Calculated properties

Calculations on Vac_Pd^{0} in TaPdCu4 [F-43m] (supercell size: 24 atoms, reference: pure elements) with r2SCAN yield a formation energy of 3.3 eV.
Calculations on Vac_Fe^{0} in FeCo4Al3 [P4/mmm] (supercell size: 32 atoms, reference: pure elements) with LDA (remark: doubtful: it includes the strain energy of another functional's geometry) yield a formation energy of 2.4 eV.
With PET-OMAD-S (machine-learned potential), we obtain for Sc_In^{0} in Sc4In2O [I4/mmm] (supercell size: 35 atoms, reference: pure elements) a formation energy of 2.4 eV.
With r2SCAN+SOC, we obtain for Sb_As^{0} (site 3 of 3) in In4Ga2As3Sb3 [Pm] (supercell size: 24 atoms, reference: pure elements) (remark: doubtful: it includes the strain energy of another functional's geometry) a formation energy of 0.3 eV.
Calculations on Vac_Sn^{0} in Nb5MoSn2 [P-4m2] (supercell size: 32 atoms, reference: pure elements) with PBEsol yield a formation energy of 4.8 eV.
With PET-OMAD-S (machine-learned potential), we obtain for Vac_Nb^{0} (site 1 of 5) in TaNb14Rh [P4/mmm] (supercell size: 32 atoms, reference: pure elements) a formation energy of 2.8 eV.
With r2SCAN, we obtain for a neutral P vacancy in RbKAgP [P21/m] (32-atom cell, from the pure elements) (remark: doubtful) a formation energy of 3.2 eV.
Calculations on Vac_Si^{0} (5-fold site) in ThOsSi3 [I4mm] (supercell size: 25 atoms, reference: pure elements) with PET-MAD-S 1.6 (machine-learned potential) yield a formation energy of 1.6 eV.
Calculations on Vac_Si^{0} in MnCo2Si [P4/mmm] (supercell size: 32 atoms, reference: pure elements) with PBEsol yield a formation energy of 3.3 eV.
Calculations on a neutral Rh-on-Pt antisite in Rh3Pt [P63/mmc] (24-atom cell, Pt-rich) with HSE06 (remark: doubtful: it includes the strain energy of another functional's geometry) yield a formation energy of -0.1 eV.
Calculations on H_i^{0} in Cu7Al [Fm-3m] (32-site supercell, μ_Al at the Al-rich limit) with r2SCAN+D3(BJ) yield a formation energy of 0.5 eV.
Calculations on N_i^{0} in Fe7Pt [Im-3m] (32-site supercell, μ_Pt at the Pt-rich limit) with PET-OMat-S (machine-learned potential) yield a formation energy of 0.1 eV.